Formula, Symmetry, System, Method, Remark, Result
CdZn4S5, Cm, "neutral H interstitial, 30-atom cell", PBEsol, -, cell spin magnetic moment 0.926 Bohr magnetons; maximum spin magnetic moment on a single atom 0.142 Bohr magnetons
SrInAlTe4, -, "(100) slab, ≈12-Å-thick layer, indices in the ordered crystal's lattice basis", HSE06, -, calculated energy gap 1.83 eV
monoclinic HfPt3S8, #12, "two-dimensional structure, 2 ML", r²SCAN+D3(BJ), -, m_e* 0.31 m_0
monoclinic Mg2Zn4S5N, #8, closely spaced dopants, PET-MAD-S 1.6 (machine-learned potential), -, pair interaction energy E_int (negative values indicate attraction) 0.445 eV
In4Se3S, -, "P on the S site (P_{S}) (site 2 of 2) in a sheet, 1 in every 4 substituted", HSE12s, -, EA 5.49 eV
Ta3Fe3Co5Sn, Cm, -, PBEsol, -, ΔE_f -0.20 eV per atom
orthorhombic Mg2ZrIr3, #65, -, PBEsol, -, frequency of the lowest Γ-point optical mode (negative values denote imaginary frequencies) 79.32 1/cm
orthorhombic TaNbW6, #65, -, r²SCAN+rVV10+SOC, -, DOS within ~0.4 eV of E_F 0.380 states/eV per atom
TiNbWN3, P-6, "neutral W vacancy, 36-atom cell", MVS, "doubtful: the average over energy may be far from the value at the Fermi level itself, and can even change the other way", DOS within ~0.4 eV of E_F 0.156 states/eV per atom
tetragonal MgY2Te4, #141, "Se on the Te site (Se_{Te}), 1 in every 16 substituted", HSE06, doubtful: it includes the strain energy of another functional's geometry, substitution energy E_sub -0.70 eV
cubic Bi2Pd, #225, "Sb on the Bi site (Sb_{Bi}), 1 in every 16 substituted", MACE-MPA-0 (machine-learned potential), -, substitution energy E_sub 0.00 eV
rhombohedral Ce2SeF4, #166, -, SOGGA, -, maximum spin magnetic moment on a single atom 0.958 Bohr magnetons